DFT results

Al<sub>2</sub>Ta<sub>5</sub>C<sub>3</sub> (space group No. 166) by r2SCAN → crystallographic density D<sub>x</sub> 12.09 g/cm3, average distance from each atom to its closest neighbor 2.320 Å, unit-cell edge length a 3.086 Å, cell length c 49.72 Å, average distance from the Ta site to the atoms in its nearest-neighbour shell 2.193 Å
TaS (space group No. 194) by r2SCAN → crystallographic density D<sub>x</sub> 11.53 g/cm3, average distance from each atom to its closest neighbor 2.516 Å, unit-cell edge length a 3.251 Å, cell length c 6.699 Å, mean Ta-site bond distance (CN = 6) 2.516 Å [expt.: TaS (phase not stated): density 9.2 g/cm³]
POBr<sub>3</sub> (space group No. 31) by HSE06+D3 → crystallographic density D<sub>x</sub> 2.731 g/cm3, average distance from each atom to its closest neighbor 1.883 Å, unit-cell edge length a 10.57 Å, b 6.026 Å, cell length c 5.475 Å, average distance from the Br site to the atoms in its nearest-neighbour shell 2.166 Å [expt.: POBr3 (phase not stated): density 3.342 g/cm³ (194 K)]
PTe (space group No. 63) by r2SCAN+rVV10 → crystallographic density D<sub>x</sub> 5.349 g/cm3, average distance from each atom to its closest neighbor 2.513 Å, unit-cell edge length a 3.076 Å, b 11.29 Å, cell length c 5.672 Å, mean P-site bond distance (CN = 3) 2.730 Å
HgCoCd<sub>2</sub>Te<sub>4</sub> (space group No. 25) by r2SCAN → crystallographic density D<sub>x</sub> 6.277 g/cm3, average distance from each atom to its closest neighbor 2.716 Å, unit-cell edge length a 4.523 Å, b 9.077 Å, cell length c 6.409 Å, mean Co-site bond distance (CN = 4) 2.618 Å
Rb<sub>2</sub>CsPO<sub>4</sub> (space group No. 121) by HSE06 → crystallographic density D<sub>x</sub> 3.965 g/cm3, average distance from each atom to its closest neighbor 2.061 Å, unit-cell edge length a 6.587 Å, cell length c 7.698 Å, mean P-site bond distance (CN = 4) 1.549 Å
CaO, uniaxially strained by +2.4% along [110] by HSE06 → crystallographic density D<sub>x</sub> 3.326 g/cm3, average distance from each atom to its closest neighbor 2.386 Å, minimum first-shell coordination distance d<sub>min</sub> of Ca 2.386 Å, distance from calcium to the furthest atom in its first coordination sphere 2.423 Å, average lateral strain -0.501 % [expt.: unstrained CaO (cubic, Fm-3m): density 3.34 g/cm³ (298 K)]
Ru<sub>3</sub>Nb<sub>2</sub>Ti<sub>3</sub> (space group No. 65) by r2SCAN → crystallographic density D<sub>x</sub> 8.508 g/cm3, average distance from each atom to its closest neighbor 2.688 Å, unit-cell edge length a 6.275 Å, b 8.746 Å, cell length c 4.499 Å, average distance from the Ti site to the atoms in its nearest-neighbour shell 2.859 Å
YGaSnSi (space group P4/mmm) by r2SCAN → crystallographic density D<sub>x</sub> 5.997 g/cm3, average distance from each atom to its closest neighbor 2.897 Å, unit-cell edge length a 4.315 Å, cell length c 9.083 Å, mean Sn-site bond distance (CN = 12) 3.294 Å
Zr<sub>4</sub>NO (space group No. 65) by r2SCAN → crystallographic density D<sub>x</sub> 6.799 g/cm3, average distance from each atom to its closest neighbor 2.235 Å
Cd₂HfZrN₄ (space group P2/m, #10) by PBEsol → crystallographic density D<sub>x</sub> 9.107 g/cm3, average distance from each atom to its closest neighbor 2.267 Å, unit-cell edge length a 5.681 Å, b 3.290 Å, cell length c 5.699 Å, ∠(a, c) of the conventional cell 109.5 °
Mn2NiAu3 (space group Cmmm) by PBEsol → crystallographic density D<sub>x</sub> 14.22 g/cm3, average distance from each atom to its closest neighbor 2.727 Å, unit-cell edge length a 3.929 Å, b 11.92 Å, cell length c 3.788 Å, mean Ni-site bond distance (CN = 12) 2.744 Å
TaHfBa<sub>2</sub>O<sub>6</sub> (space group No. 123) by PBEsol → crystallographic density D<sub>x</sub> 8.737 g/cm3, average distance from each atom to its closest neighbor 2.209 Å, unit-cell edge length a 5.811 Å, cell length c 4.110 Å, mean Ba-site bond distance (CN = 12) 2.906 Å
Ag3TlZrS4 (space group P-43m), -0.5% biaxial strain in the (001) plane by HSE06 → crystallographic density D<sub>x</sub> 4.966 g/cm3, average distance from each atom to its closest neighbor 2.554 Å, minimum first-shell coordination distance d<sub>min</sub> of Ag 2.635 Å, distance from silver to the furthest atom in its first coordination sphere 2.643 Å, relative change in the (001) interplanar spacing 0.398 %
GaLiLa (space group No. 194) by PBEsol → crystallographic density D<sub>x</sub> 5.344 g/cm3, average distance from each atom to its closest neighbor 2.932 Å, unit-cell edge length a 4.810 Å, cell length c 6.685 Å, mean Li-site bond distance (CN = 3) 2.777 Å
MoZr<sub>7</sub> (space group No. 123) by r2SCAN → crystallographic density D<sub>x</sub> 6.980 g/cm3, average distance from each atom to its closest neighbor 3.002 Å, unit-cell edge length a 4.939 Å, cell length c 7.163 Å, average distance from the Zr site to the atoms in its nearest-neighbour shell 3.205 Å